We ran PET-OMAD-S (machine-learned potential) on Ti2ZrMoN4 in P-6m2 and found that its min. optical phonon freq. at Γ (imag. as negative) is 114.0 cm^-1.
When BaMgAsBr in P4/nmm is calculated with vdW-DF2, the formation energy per atom is -1.6 eV per atom.
We ran DFT-r2SCAN on Mg4Pt3AuGa2 in C2 (+2% biaxial strain in the (001) plane) and found that its V/N is 18 Å^3/atom.
When HfSnSe2Te2 in Pm is calculated with DFT-r2SCAN, the D(E) averaged from about 0.2 eV below to about 0.2 eV above EF is 0.213 states/eV per atom.
We ran DFT-PBEsol on Mo₂Cu₃Ag₃ in Amm2 and found that its incompressibility is 167 GPa.
We ran rVV10 on γ-indium monoselenide (uniaxial strain ∥ [11̄00]: -3%, transverse dimensions constant) and found that its E_strain is 5.412 meV/atom and its applied uniaxial stress (σ > 0 for tension) is -1.927 GPa.
When SnTaGe₂ in Pmc2₁ is calculated with OFR2, the V/N is 22 Å^3/atom.
When rock-salt BaO in Fm-3m (-1.2% biaxial strain in the (001) plane) is calculated with DFT (LDA), the theoretical energy band gap is 1.6 eV. Experimentally, unstrained BaO (NaCl structure, Fm-3m) has a band gap of 3.98 eV (2 K, direct, at X).